First-principles data

We ran r²SCAN on Ir2LaP2 [I4/mmm, no. 139] and found that its real relative permittivity (n² − k²) at 633 nm is -2.1 and its dielectric loss factor ε″ at 633 nm wavelength is 14.

We ran r²SCAN on Sc3RhC4 [Immm] and found that its DOS(EF) is 0.31 per eV per atom.

We ran r2SCAN+rVV10 on SnZnRb2Br6 [R-3, no. 148] and found that its electron density-of-states effective mass is 0.64 mₑ, its effective density of states for electrons at T = 300 K is 1.3e+19 per cm³, its energy distance from the lowest conduction band to the next is 2.18 eV, its effective mass (holes) is 0.68 mₑ, its density of states effective mass of holes is 2.3 mₑ and its Nv at 300 K is 8.8e+19 per cm³.

We ran r2SCAN+U on CoFrPO4 [Pna21, no. 33] and found that its maximum sphere-projected spin moment is 2.51 Bohr magnetons, its average spin splitting in the highest 1 eV of occupied states is 0.016 eV and its mean spin splitting ⟨ΔEs⟩ of the empty bands (lowest 1 eV) is 0.005 eV.

We ran r²SCAN on K2TiOs3O12 [C2] and found that its nearest-neighbour Os–O distance is 1.78 Å, its nearest-neighbour Ti–O distance is 1.83 Å and its nearest-neighbour K–O distance is 2.82 Å.

We ran r²SCAN on SnMgRb2 [Cmcm, no. 63] and found that its size of the Mg NMR quadrupolar coupling CQ is 19.4 MHz, its highest Mg NQR frequency is 5.81 MHz, its main component Vzz of the EFG tensor at Sn is 2.70 ×10²¹ V/m² and its quadrupole asymmetry parameter for tin is 0.78.

When ZnAgYCa [P4mm, no. 99] is calculated with r²SCAN, the Bader partial charge averaged over Ca sites is 1.32 e, the Bader partial charge averaged over Y sites is 1.52 e, the Bader partial charge averaged over Ag sites is -1.46 e and the Bader partial charge averaged over Zn sites is -1.38 e.

When Li3Ho2YTe6 [C2/m] is calculated with r2SCAN+rVV10 shifted to the HSE06 gap, the refractive index n (λ → ∞) is 2.76, the electronic dielectric constant is 7.59, the n at 589 nm is 3.12, the static electronic birefringence is 0.129, the Δn at 589 nm is 0.251 and the direct absorption edge (α = 1 μm⁻¹) is 2.83 eV.

We ran r2SCAN+rVV10 on Cd2K2Te2Se [C2/m, no. 12] and found that its nearest-neighbour Cd–Se distance is 2.59 Å, its nearest-neighbour Cd–Te distance is 2.86 Å and its nearest-neighbour K–Se distance is 3.21 Å.

When Fe2MgLa2 [Cmmm, no. 65] is calculated with r²SCAN, the unscreened plasma energy of the conduction electrons is 3.31 eV, the minimum unscreened plasma energy over polarizations is 2.67 eV, the lowest plasmon energy ħω_pl is 11.20 eV, the Q_LSP (−ε′/ε″) at 633 nm is 0.21, the solar-weighted absorptance of an optically thick sample is 41 % and the visible light transmission (VLT) through a 10 nm film is 26 %.

We ran HSE06 on NbMn3O8 [Cc, no. 9] and found that its max. abs. magnetic moment per Mn atom (within atomic spheres) is 3.29 Bohr magnetons.

When WNaF6 [C2/m, no. 12] is calculated with r2SCAN+U, the crystal density is 3.95 g/cm3.